Formula; Symmetry; Functional; Result
Hf₂OSn₂; P4/mmm; HSE06; V/N 19.5 Å3/atom
BaPbSe₂; P6₃/mmc; LDA; "hole eff. mass (directional harmonic avg.) 0.520 m0; Hill-averaged shear modulus GH 24.49 GPa; Hill-averaged Young's modulus 63.15 GPa; C11 70.31 GPa; C12 35.80 GPa"